Calculated properties

- Pb3Zn2Se2Te3 [Immm]: PBEsol average volume per atom 27.5 Å³/atom